Computed values

Within PBEsol, the (0 1 0) surface plane of monoclinic Ga2Se3 (17.5-Å-thick slab) is found to have a conduction band minimum below the vacuum level of 4.11 eV.